Calculated properties

With r²SCAN, we obtain for La3CdO4 (#221) a mean density of states in a window of roughly ±0.4 eV centred on E_F of 0.366 states/eV per atom, an isotropic shear modulus μ (Hill approximation) of 41.04 GPa, a Young's modulus E in the Hill approximation of 110.5 GPa, a Poisson's ratio ν_H in the Hill approximation of 0.346, an aggregate compressional wave velocity V_P of 4.880 km/s and a polycrystalline transverse sound velocity of 2.368 km/s.

Calculations on NbGeC2 (#156) (+2% biaxial strain parallel to (0001)) with revTPSS yield a mean density of states in a window of roughly ±0.4 eV centred on E_F of 0.317 states/eV per atom.

Calculations on SnSi5 (#164) with LDA yield a mean density of states in a window of roughly ±0.4 eV centred on E_F of 0.176 states/eV per atom.

Calculations on CoIrSb2O8 (P-1) with r²SCAN yield a mean density of states in a window of roughly ±0.4 eV centred on E_F of 0.428 states/eV per atom.

With PBEsol, we obtain for Ta2SnSi3C6 (P1) (on the lattice of Ge2SnSi3C6) a mean density of states in a window of roughly ±0.4 eV centred on E_F of 0.280 states/eV per atom.

Calculations on WSe2 (tungsten(IV) selenide) (#31) (under 8 GPa pressure) with LDA yield a mean density of states in a window of roughly ±0.4 eV centred on E_F of 0.284 states/eV per atom.

With PBEsol, we obtain for La8Au2Ag (#12) a mean density of states in a window of roughly ±0.4 eV centred on E_F of 1.060 states/eV per atom.

With r2SCAN+SOC, we obtain for Zr3ScPt4Pd8 (I4/mmm) a mean density of states in a window of roughly ±0.4 eV centred on E_F of 0.217 states/eV per atom.